DFT results

low-cristobalite SiO2(101) (single-silanol coverage: 4.9 nm⁻²), band of the bend of OH bonded to Si (mixed with the Si-O stretch of OH bonded to Si; motion of the slab's own bonds; 4 modes per cell) at the reacting site before the step La-O-H* + HfCl4 → La-O-HfCl3* + HCl (earlier: LaCp3 binds at O-H and loses Cp as CpH, then H2O replaces the grafted group's Cp with OH, releasing CpH (twice)), in-plane cell area of 1.6 nm²
functional: r2SCAN+rVV10
remark: such values missed their lab check in r2SCAN+rVV10; other bonds also changed, which the equation doesn't show
lowest harmonic frequency in the band: 949 1/cm
highest harmonic frequency in the band: 970 1/cm

uncovered (110) face of molybdenum, band of the umbrella of CH3 bonded to N (2 modes per cell) at the reacting site before the step NMe2* → NMe* + CH3* (earlier: NMe2 is adsorbed alone), in-plane cell area of 1.1 nm²
functional: r2SCAN+rVV10
remark: such values missed their lab check in r2SCAN+rVV10
lowest harmonic frequency in the band: 1419 1/cm
highest harmonic frequency in the band: 1448 1/cm